Computed values

HfPtAl in P-62c (r2SCAN structure) was studied in r²SCAN, where its mean Fermi velocity equals 2.57 ×10⁵ m/s.
Au₃SrGe in #129 (r2SCAN structure) was studied in LAK, where its mean Fermi velocity equals 7.70 ×10⁵ m/s.
YZnSn in P63/mmc (r2SCAN structure) was studied in LAK, where its mean Fermi velocity equals 5.70 ×10⁵ m/s.
Within r²SCAN, WP₂ in #12 (r2SCAN structure, axes b < c < a) is found to have a mean Fermi velocity of 4.67 ×10⁵ m/s.
Pt₃Sb in #139 (r2SCAN structure) was studied in r2SCAN + SOC, where its mean Fermi velocity equals 3.28 ×10⁵ m/s.
Tl in #225 (r2SCAN structure) was studied in GGA-PBEsol (remark: the lattice has imaginary phonons at 295 K in one or more functionals), where its mean Fermi velocity equals 12.8 ×10⁵ m/s.
In₄NiLa in #63 (r2SCAN structure, axes a < c < b) was studied in GGA-PBEsol, where its mean Fermi velocity equals 6.22 ×10⁵ m/s.
Within LAK, Ga₉Rh₂ in #7 (r2SCAN structure, axes b < a < c) is found to have a mean Fermi velocity of 5.61 ×10⁵ m/s.
BiIn₂ in #194 (r2SCAN structure) was studied in LAK (remark: without dispersion, so weakly bound layers or chains may lie too far apart), where its mean Fermi velocity equals 11.0 ×10⁵ m/s.
Fe2P-type Pt₂Ge in #189 (r2SCAN structure) was studied in GGA-PBEsol, where its mean Fermi velocity equals 7.17 ×10⁵ m/s.
Within GGA-PBEsol, YAg2In in Fm-3m (r2SCAN structure) is found to have a mean Fermi velocity of 7.55 ×10⁵ m/s.
Hf2Cd in I4/mmm (r2SCAN structure) was studied in LAK, where its mean Fermi velocity equals 4.73 ×10⁵ m/s.
Within r2SCAN + SOC, Al₂Ru₂LaB in #123 (r2SCAN structure) is found to have a mean Fermi velocity of 4.53 ×10⁵ m/s.
Within GGA-PBEsol, AgScGe in #189 (r2SCAN structure) is found to have a mean Fermi velocity of 3.00 ×10⁵ m/s.
Within r2SCAN + SOC, Al₃Pd₂Ca in #191 (r2SCAN structure) is found to have a mean Fermi velocity of 6.36 ×10⁵ m/s.
Within LAK, HfAuGa in P-6m2 (r2SCAN structure) is found to have a mean Fermi velocity of 4.63 ×10⁵ m/s.
YRh3Si2 in Imma (r2SCAN structure, axes c < a < b) was studied in HSE, where its mean Fermi velocity equals 6.51 ×10⁵ m/s.
Al₃Os₂ in #139 (r2SCAN structure) was studied in LAK, where its mean Fermi velocity equals 6.16 ×10⁵ m/s.
Within LAK, Hf₃Sb in #82 (r2SCAN structure) is found to have a mean Fermi velocity of 2.08 ×10⁵ m/s.
Within LAK, LuB₁₂ in #225 (r2SCAN structure) is found to have a mean Fermi velocity of 11.3 ×10⁵ m/s.
Pt₂SrAs₂ in #14 (r2SCAN structure, axes b < c < a) was studied in LAK, where its mean Fermi velocity equals 4.03 ×10⁵ m/s.
Within r²SCAN, BaBi3 in Pm-3m (r2SCAN structure) (remark: without dispersion, so weakly bound layers or chains may lie too far apart; the lattice has imaginary phonons at 295 K in one or more functionals) is found to have a mean Fermi velocity of 10.4 ×10⁵ m/s.
Within LAK, Au₅Ba in #191 (r2SCAN structure) is found to have a mean Fermi velocity of 8.78 ×10⁵ m/s.
ScHCl in #166 (r2SCAN structure) was studied in HSE (remark: without dispersion, so weakly bound layers or chains may lie too far apart), where its mean Fermi velocity equals 2.82 ×10⁵ m/s.